Simulation summary

compound  space group  system  functional  result  observed
Li5HF4  R-3m, No. 166  -  PBEsol  hole mass (harmonic mean over directions) 1.480 m_e  -
LuSc5SiSe3S2  Cm, No. 8  -  PET-OMat-S (machine-learned potential)  shear modulus (Hill average) 45.92 GPa; Young's modulus (Hill average) 115.9 GPa; Poisson's ratio (Hill average) 0.262; longitudinal speed of sound in a polycrystal 5.325 km/s; transverse speed of sound in a polycrystal 3.025 km/s; elastic Debye temperature 368.2 K  -
silver tantalate  C2/m, No. 12  P = 6 GPa  r2SCAN-L  mean electron effective mass 0.53 m_e  -
SrAl2  P6/mmm, No. 191  at the lattice parameters of SrGa2  LDA  density of states within about 0.2 eV of the Fermi level 0.561 states/eV per atom; mean Fermi velocity 4.786 10⁵ m/s  -
AgZn2GaSe4  Pm, No. 6  -  vdW-DF-C09  theoretical band gap 0.00 eV  -
orthorhombic bismuth selenide  Pnma, No. 62  -  HSE06  theoretical smallest direct gap 1.516 eV  Bi2Se3 (tetradymite, R-3m): band gap 0.27 eV (298 K)
Ba4CrCuF12  C2/m  -  HSE12s  net magnetic moment 0.17 μB/atom  -
SrBi2TiO6  R3  -  r2SCAN  hole mass (harmonic mean over directions) 2.879 m_e; median energy of the optical transitions 6.036 eV  -
wurtzite-derived Zn2PN3  -  -  HSE06  theoretical smallest direct gap 4.999 eV; hole mass (harmonic mean over directions) 0.822 m_e  -
DyPdAl2  Cmcm, No. 63  -  r2SCAN  density of states within about 0.2 eV of the Fermi level 0.950 states/eV per atom; spin polarisation near the Fermi level -62.16 %; largest spin moment on one atom 4.798 μB  -
Sc4CGa2  I4/mmm, No. 139  at the lattice parameters of Y4CGa2  HSE06  bulk modulus 13 GPa  -
WTi3O8  Immm  +2.4% biaxial strain in the (001) plane  r2SCAN  lattice constant a 6.091 Å; lattice constant b 6.694 Å; lattice constant c 6.548 Å; density 5.665 g/cm³; mean distance to the nearest neighbour 1.981 Å; shortest distance from W to its first shell of neighbours 2.003 Å  -